{"compound": "Ga6P5As", "space_group": "#115", "method": "DFT (PBEsol)", "volume per atom [Å3/atom]": 20.5}
{"compound": "Mg3ZnO4", "space_group": "P-43m", "method": "DFT-LDA", "excess enthalpy over a mechanical mixture of F-43m ZnO and F-43m MgO [meV atom⁻¹]": -8.832}
{"compound": "Cr3Si-type V3As", "method": "DFT (PBEsol)", "volume per atom [Å3/atom]": 12.7}
{"compound": "VB3", "space_group": "#166", "method": "PET-OMat-S (machine-learned potential)", "bulk modulus [GPa]": 237}